m-ZrO2, complex of substitutional Si on the Zr site and substitutional Si on the Zr site, charge +1, spin 1/2, about C1 symmetry, nucleus: O with 1 Si at 1.65 Å and 2 Zr at 2.18 to 2.72 Å, 2.13 Å from the atom with the most spin | DFT-HSE06 | principal ¹⁷O hyperfine value (smallest in size): -14.1 MHz | principal ¹⁷O hyperfine value (middle in size): -15.3 MHz | principal ¹⁷O hyperfine value (largest in size): -188 MHz | core-polarization part of the isotropic ¹⁷O hyperfine coupling: 48.8 MHz
MgO (Fm-3m, #225), substitutional S on the O site, charge +3, spin 1/2, about C1 symmetry, nucleus: O with 6 Mg at 2.07 to 2.14 Å, 5.51 Å from the atom with the most spin | DFT-HSE06 (remark: this charge is never the stable one) | principal ¹⁷O hyperfine value (smallest in size): 2.03 MHz | principal ¹⁷O hyperfine value (middle in size): 2.06 MHz | principal ¹⁷O hyperfine value (largest in size): -9.72 MHz | core-polarization part of the isotropic ¹⁷O hyperfine coupling: 3.22 MHz